thermal ALD cycle CoCl2 → purge → SiH4 → purge → H2 → purge for CoSi2 on the Si-terminated (111) surface of CoSi2, doses: 10 Pa for 2 s then 100 Pa for 10 s then 100 Pa for 10 s, with 5 s purges; a mean-field microkinetic model on rev-vdW-DF2 (worse than guessing on published processes) (remark: this model missed its lab check; growth from the precursor alone may be false; some by-products' volatility is assumed; saturation is unsure, as dense layers rebuild the surface; the precursor would condense; the film may be impure; a dose's limit may be the assumed depth at some temperatures); T_max of the ALD window (temperature scan from 50 to 400 °C): 250 °C
ionization of [MoO(OH)(H2O)4]²⁺ in water to H⁺ and the conjugate base [MoO(OH)2(H2O)3]⁺; ωB97M-V/C-PCM//B3LYP-D4 with no outer waters and a literature proton hydration energy (remark: the same calculation in ωB97M-V/SMD missed its lab check); ionisation constant pKa at 25 °C: -14.9
amorphous SiO2 with 4.1 OH per nm², reaction O-H* + Ru(EtCp)(NC4H4) → O-Ru(EtCp)* + pyrrole (Ru(EtCp)(NC4H4) = (ethylcyclopentadienyl)(pyrrolyl)ruthenium) at a full inhibitor layer of acetic acid (bound by AcOH + OH* → C2H3O2* + H2O; 3.4 per nm²), 1.45 nm² cell, gas at 10 Pa; transition-state theory on rev-vdW-DF2//r2SCAN+rVV10 (remark: not checked against measurements; from a constrained structure, not a true saddle; one patch of a glass that a learned potential made; the separated products may be too high; the slab has a lower form; with estimated vibrations); log10(r_net / s⁻¹) per site at 150 °C, competing reactions neglected: -23.4; log10(r_net / s⁻¹) per site at 250 °C, competing reactions neglected: -19.3; log10(r_net / s⁻¹) per site at 350 °C, competing reactions neglected: -16.6
gas-phase reaction InH2(SiH3) → InH2 + SiH3; r2SCAN-D4//PBE0-D3(BJ) (remark: not checked against measurements); enthalpy of bond dissociation at 298 K: 242.7 kJ mol⁻¹
*TaNBr4 + *H → *TaNBr3 + *HBr step over N-terminated ε-phase TaN(10-11); RPBE//rev-vdW-DF2 (remark: close to its periodic image, so may depend on the cell's size; the barrier may be far too high, as the path may not begin at the reactant's lowest pose; only an estimate, as no saddle converged); activation energy relative to the separately adsorbed reactants: 3.31 eV
monoclinic NbTe2, structure optimized with r2SCAN, axes chosen so that a > c > b; PBEsol (remark: without dispersion, so weakly bound layers or chains may lie too far apart); mean Fermi velocity v_F: 3.43 ×10⁵ m/s
Si3N4 on Si(001), mean line of the regular Si atoms inside the amorphous Si3N4 in a stack; HSE06 ΔSCF (remark: one small model of the interface; the frozen core made Si's shifts 12% too large in test molecules; includes this model's interface dipole); Si 2p core-level shift with respect to the mean binding energy in the silicon interior: 2.58 eV
additional copper atom in the amorphous GeO2 matrix, net charge +1, Fermi energy at midgap, cell average over ground-state sites; r2SCAN+rVV10 on r2SCAN geometries (remark: not checked against measurements; a learned potential made the glass); heat of solution relative to bulk Cu: 0.26 eV; solution energy with a gas-phase Cu atom as reference: -3.87 eV
MoPt2Si3 (space group #26), r2SCAN-relaxed structure, a < c < b; LAK; Sharvin conductance per unit area through the (111) plane: 0.342 ×10¹⁵ S/m²
NaCl-type MgO with 2 Be substituted for Mg per 16 formula units, lowest in energy of the arrangements tried, cell shape and volume relaxed; LDA (remark: not checked against measurements); energy with respect to 0.875 rock-salt MgO + 0.125 wurtzite BeO: 182.4 meV per formula unit
Li2PdIn (space group #216), r2SCAN-relaxed structure; HSE06 + Boltzmann transport with a constant relaxation time (remark: the same calculation in r2SCAN missed its lab check on Hall coefficients for a constant mean free path; the mean Hall coefficient's sign depends on the scattering that is assumed); weak-field ordinary Hall coefficient at 295 K: 0.564 ×10⁻¹⁰ m³/C
gas-phase dissociative ionization e⁻ + Rh(EtCp)(C2H4) → Rh(C2H4) + EtCp⁺ + 2 e⁻; PBE0-D3(BJ)//ωB97X-D3(BJ) (remark: not checked against measurements; a ground state's spin is unsure); thermochemical threshold E_th(0 K): 10.97 eV
intermediate in the aqueous cleavage of the Si-H bond of Si(SiH3)(CH3)(OH)-H (a cluster model of silicon with carbon) by HF, 3 further explicit waters, etchant at 1 mol/L, associative path; at this point: adduct; B3LYP-D4/C-PCM; Si-H bond distance (bond to the leaving group): 1.486 Å; new-bond length d(Si–F): 1.924 Å; ∠(new ligand–central atom–leaving group): 83 °
Sc-doped tetragonal (P42/nmc) Hf0.5Zr0.5O2 with Sc on 6.25% of cation sites and compensating vacancies on 1.56% of O sites, Hf15Zr15Sc2O63 SQS supercell, one configuration, matched to the polar phase's (111) plane at +1% biaxial strain, own lowest-energy orientation; r2SCAN+rVV10 (remark: not checked against measurements; the tetragonal cell is distorted, and is tetragonal only on average); mean high-frequency relative permittivity: 4.86
SiCl2SiCl3* → SiCl3* + SiCl2* on Si-terminated C54-TiSi2(111); rev-vdW-DF2 (remark: not checked against measurements); energy of reaction with all species adsorbed separately: -0.24 eV
gas-phase reaction SiCpH3 → SiH3 + Cp; a collision-limit estimate on ωB97M(2)//PBE0-D3(BJ) (remark: not checked against measurements); log10 of an upper bound on the high-pressure rate constant in s⁻¹ at 200 °C: -14.6; log10 of an upper bound on the high-pressure rate constant in s⁻¹ at 300 °C: -8.8; log10 of an upper bound on the high-pressure rate constant in s⁻¹ at 400 °C: -4.7
GaN(0001), with three F for every four top Ga atoms, etch step *GaF2 + *N + HF(g) + H2O(g) → *GaF2-F + *N-H + H2O(g) (HF splitting its H-F bond over GaF2 and N, with H2O as the proton's relay), 1.05 nm² supercell; ωB97M-V//r2SCAN+rVV10 (remark: not checked against measurements; the polar slab has an unscreened field); combined adsorption energy of the two reactant molecules before reaction (negative = exothermic): -3.04 eV
amorphous InGaZnO4 with 6.9 OH per 100 Å² of surface, reaction O-H* + HfCl4 → O-HfCl3* + HCl at a full inhibitor layer of butanethiol (bound by BuSH + OH* → C4H9S* + H2O; 5.2 per nm²), surface cell area 1.16 nm²; optB88-vdW//r2SCAN+rVV10 (remark: not checked against measurements; a higher saddle may lie on the way; from a constrained structure, not a true saddle; one patch of a glass that a learned potential made; the slab has a lower form; the true top may be higher); energy of the transition state with respect to the separated reactants: 0.57 eV; activation barrier relative to the adsorbed state: 1.08 eV; ΔE_TS = E_TS(with inhibitor) − E_TS(without inhibitor), best site on each surface: 2.23 eV
oxygen vacancy in 4:1:1 amorphous In-Ga-Zn oxide (In:Ga:Zn cation ratio), averaged across samples, E_F at the CBM, relative to half the O2 energy; DD-PBE0 (remark: a learned potential made the glass; not checked against measurements); E_form,min + E_mig (long-range), charge +2: 3.56 eV
the gas-phase dissociative ionization e⁻ + CH2FI → CH2F⁺ + I + 2 e⁻; PBE0-D3(BJ)//ωB97X-D3(BJ); thermochemical threshold E_th(0 K): 11.41 eV
Pt2Al3 (space group #164), aluminum vacancy, 1-fold Wyckoff position with site symmetry -3m.; RPBE + dilute-defect thermodynamics with r2SCAN vibrations (remark: the same calculation in r2SCAN missed its lab check on diffusion in compounds); log10 c_eq (per lattice site) at 400 °C, stoichiometric composition: -11.4; log10 c_eq (per lattice site) at 400 °C, Al-rich by 0.2 at.%: -15.1; log10 c_eq (per lattice site) at 400 °C, Pt-rich by 0.2 at.%: -6.6
H2S adsorbed on the clean Pt(111) surface, coverage 0.94 × 10¹⁴ cm⁻², molecular state; r2SCAN+rVV10; shortest bond length between an S atom of the adsorbate and an Pt atom of the surface: 2.28 Å; maximum adsorption-induced S–H bond length change: 0.015 Å
Na adatom on suspended graphene with a 5-7 tilt grain boundary (misorientation angle 21.8°); RPBE on r2SCAN+rVV10 geometries (remark: the same calculation in r2SCAN+rVV10 missed its lab check); E_b at the lowest-energy site, relative to the free atom (positive = bound): 0.90 eV; ΔE_TS for atom permeation, referenced to the gas-phase atom: 8.57 eV; energy of the lowest-energy site referenced to the adatom on the pristine sheet: -0.46 eV; ΔE_TS for passing through the sheet (ref. adatom on pristine sheet): 9.01 eV
a-InGaZnO (In:Ga:Zn = 1:3:2), O atom (neighbours Ga at 1.83 Å (which has 4 O), Ga at 1.86 Å (3 O), Zn at 1.99 Å (4 O); 3.2 Å from the defect) at an O vacancy holding one H (charge 0; as H on metal; the missing O was bonded to 3 Ga; nearest metals Ga at 1.8 Å, Ga at 1.8 Å, Ga at 2.0 Å, Ga at 3.5 Å and Zn at 3.5 Å); r2SCAN (remark: a learned potential made the glass; it may ionize in a larger cell; this form is never the stable one in HSE06); spin-up minus spin-down s-electron count in the atomic PAW sphere: 0.008 electrons; spin-up minus spin-down p occupancy of the atom's PAW sphere: 0.038 electrons
ZnCl2(s) (space group Pna21), etch reaction ZnCl2(s) + 2 Hacac(g) → Zn(acac)2(g) + 2 HCl(g); r2SCAN+rVV10; overall reaction energy per atom removed: 1.83 eV
5-coordinate surface site on α-AlF3(01-12), reaction Al* + F* + CH4(g) → Al(CH3)* + HF(g) at a top Al atom (originally bonded to 5 F), 1.92 nm² supercell; HSE06-D3(BJ)//r2SCAN+rVV10 (remark: not checked against measurements; a state may be metastable); reaction energy of the ligand's uptake: 2.76 eV
HfO2 with the monoclinic P21/c structure, Ga acceptors on 18.8% of the cation sublattice, O-site vacancies (4.69%) providing charge compensation, fully relaxed Hf26Ga6O61 supercell, one special quasi-random structure; LDA (remark: not checked against measurements); pseudocubic short-axis length: 5.041 Å; median of the three pseudocubic lattice parameters: 5.066 Å; max(a_pc, b_pc, c_pc): 5.213 Å
bare (111) face of copper, reaction WCl5 → WCl4* + Cl*, surface cell area 0.88 nm²; rev-vdW-DF2//r2SCAN+rVV10 (remark: not checked against measurements); reaction energy to the adsorbed products, relative to the separated reactants: -2.16 eV
SiBr4 adsorbed on Si-terminated TaSi2(10-12); detailed balance with unit sticking on optB88-vdW//rev-vdW-DF2 (remark: the same calculation in rev-vdW-DF2 missed its lab check on binding energies); log10 of the thermal desorption rate constant k_des in s⁻¹ at 200 °C: 10.4; log10 of the thermal desorption rate constant k_des in s⁻¹ at 300 °C: 11.4; log10 of the thermal desorption rate constant k_des in s⁻¹ at 400 °C: 12.1
Ru(10-11)-mediated conversion of Ru(acac)(CO)2* to Ru(CO)2* and acac*, acac: acetylacetonate; optB88-vdW//rev-vdW-DF2 (remark: the same calculation in rev-vdW-DF2 missed its lab check); intrinsic activation energy of the surface step, from the adsorbed reactant: 1.21 eV
C dangling-bond center (C occupying an outermost-layer Si site, three back bonds to C) near the interface in model 4 of SiO2 on the (0001) and (000-1) faces of 4H-SiC, 0.9 Å into the 4H-SiC from interface 1, the Si face, (0001), of 4H-SiC against SiO2, total charge 0, reaction: C• + H2O → C-OH + H; HSE06 (remark: one path at one site in one model; not checked against measurements); forward energy barrier: 2.40 eV; reverse reaction barrier: 0.87 eV; reaction energy (negative = exothermic): 1.53 eV
non-crystalline Ga-Zn oxide of metal composition Ga:Zn = 1:1, Zn atom (neighbours O at 1.87, 1.92 and 1.97 Å; nearest metal Ga at 2.90 Å; 2.08 Å from the defect) at an O vacancy (charge +1; the missing O was bonded to 1 Ga and 2 Zn; nearest metals Ga at 1.8 Å, Zn at 2.1 Å, Zn at 2.2 Å, Ga at 2.9 Å and Ga at 3.3 Å); HSE06 on r2SCAN geometries (remark: not checked against measurements; a learned potential made the glass; the isotropic part lacks core polarization; this form is never the stable one in HSE06); Fermi contact term a_iso for ⁶⁷Zn: 172 MHz; principal ⁶⁷Zn hyperfine coupling constant of smallest magnitude: 163 MHz; intermediate-magnitude principal value of the ⁶⁷Zn hyperfine tensor: 165 MHz; largest-magnitude principal component of the zinc-67 hyperfine interaction: 189 MHz